Calculated properties

ramsdellite titanium(IV) oxide / HSE06 hybrid DFT / computed minimum direct band gap 4.208 eV; vs experiment: TiO2 (anatase, I41/amd): smallest direct gap = 3.5 eV